{"compound": "wurtzite GaN", "space_group": "P63mc", "system": "O on N's site next to a vacancy of N, net spin 1 μB at charge +1 and 0 μB at charge 0", "method": "HISS", "remark": "this method missed its lab check", "(+1/0) thermodynamic transition level above the valence band edge [eV]": 3.03, "donor ionization energy (+1/0) [eV]": 1.03}